Computed values

- tetragonal ZrRu2IrB (P4/mmm, #123), 193Ir Mössbauer spectrum: r2SCAN quadrupole splitting (Ir) -2.65 mm/s, field gradient Vzz (Ir) -17.2 ×10²¹ V/m², field gradient's asymmetry (Ir) 0.00
- monoclinic La4IrTeS2 (P2/m, #10), 193Ir Mössbauer spectrum: r2SCAN+rVV10 quadrupole splitting (Ir) -6.97 mm/s, field gradient Vzz (Ir) -44.9 ×10²¹ V/m², field gradient's asymmetry (Ir) 0.19
- orthorhombic Y2Fe2Rh2IrB4 (Fmmm, #69), 193Ir Mössbauer spectrum: r2SCAN quadrupole splitting (Ir) 3.46 mm/s, field gradient Vzz (Ir) 22.5 ×10²¹ V/m², field gradient's asymmetry (Ir) 0.02
- ZrRuAu2 (P4/mmm), 197Au Mössbauer spectrum: r2SCAN quadrupole splitting (Au) 1.50 mm/s, field gradient Vzz (Au) 14.0 ×10²¹ V/m², field gradient's asymmetry (Au) 0.23
- tetragonal Li3AuGa2 (I4_1/amd, #141), 197Au Mössbauer spectrum: r2SCAN quadrupole splitting (Au) -0.38 mm/s
- rhombohedral Ti3Rh4Au (R-3m, #166), 197Au Mössbauer spectrum: r2SCAN quadrupole splitting (Au) 0.06 mm/s, field gradient Vzz (Au) 0.59 ×10²¹ V/m², field gradient's asymmetry (Au) 0.00
- Y3AuC2 (P63/mmc), 197Au Mössbauer spectrum: r2SCAN quadrupole splitting (Au) 0.95 mm/s, field gradient Vzz (Au) 8.99 ×10²¹ V/m², field gradient's asymmetry (Au) 0.00
- CaAuIn3 (I4mm), 197Au Mössbauer spectrum: r2SCAN quadrupole splitting (Au) -1.64 mm/s, field gradient Vzz (Au) -15.4 ×10²¹ V/m², field gradient's asymmetry (Au) 0.00
- orthorhombic La4IrS3 (Cmmm, #65), 193Ir Mössbauer spectrum: r2SCAN+rVV10 quadrupole splitting (Ir) -5.33 mm/s, field gradient Vzz (Ir) -34.5 ×10²¹ V/m², field gradient's asymmetry (Ir) 0.12
- orthorhombic Ir2In2Ga (Immm, #71), 193Ir Mössbauer spectrum: r2SCAN quadrupole splitting (Ir) -3.46 mm/s, field gradient Vzz (Ir) -22.0 ×10²¹ V/m², field gradient's asymmetry (Ir) 0.36
- monoclinic Y2Ir2Al3 (C2/m, #12), 193Ir Mössbauer spectrum: r2SCAN quadrupole splitting (Ir) 2.99 mm/s, field gradient Vzz (Ir) 17.2 ×10²¹ V/m², field gradient's asymmetry (Ir) 0.91
- PdAu2Sn6 (C2/m), 197Au Mössbauer spectrum: r2SCAN quadrupole splitting (Au) 0.50 mm/s, field gradient Vzz (Au) 4.75 ×10²¹ V/m², field gradient's asymmetry (Au) 0.08
- rhombohedral La8IrSe4S3 (R-3m, #166), 193Ir Mössbauer spectrum: r2SCAN+rVV10 quadrupole splitting (Ir) 0.67 mm/s, field gradient Vzz (Ir) 4.33 ×10²¹ V/m², field gradient's asymmetry (Ir) 0.00
- tetragonal Ca2IrAg (P4/mmm, #123), 193Ir Mössbauer spectrum: r2SCAN quadrupole splitting (Ir) 2.08 mm/s, field gradient Vzz (Ir) 13.5 ×10²¹ V/m², field gradient's asymmetry (Ir) 0.00
- triclinic NaAu(CN3S2)2·3H2O (P-1, #2), 197Au Mössbauer spectrum: r2SCAN+rVV10 quadrupole splitting (Au) -5.56 mm/s, field gradient Vzz (Au) -51.9 ×10²¹ V/m², field gradient's asymmetry (Au) 0.25
- triclinic Rb2Np3IrO12 (P1, #1), 193Ir Mössbauer spectrum: r2SCAN quadrupole splitting (Ir) -3.65 mm/s, field gradient Vzz (Ir) -22.9 ×10²¹ V/m², field gradient's asymmetry (Ir) 0.45
- hexagonal IrB (iridium monoboride) (P6_3/mmc, #194), 193Ir Mössbauer spectrum: r2SCAN quadrupole splitting (Ir) -2.62 mm/s, field gradient Vzz (Ir) -17.0 ×10²¹ V/m², field gradient's asymmetry (Ir) 0.00
- orthorhombic Sr2NiAu (Amm2, #38), 197Au Mössbauer spectrum: r2SCAN quadrupole splitting (Au) 2.08 mm/s, field gradient Vzz (Au) 17.7 ×10²¹ V/m², field gradient's asymmetry (Au) 0.83
- tetragonal V4Cr3Ir (P4/mmm, #123), 193Ir Mössbauer spectrum: r2SCAN quadrupole splitting (Ir) 0.60 mm/s, field gradient Vzz (Ir) 3.88 ×10²¹ V/m², field gradient's asymmetry (Ir) 0.00
- monoclinic CaLa3Ir (P2_1, #4), 193Ir Mössbauer spectrum: r2SCAN quadrupole splitting (Ir) 4.26 mm/s, field gradient Vzz (Ir) 25.4 ×10²¹ V/m², field gradient's asymmetry (Ir) 0.73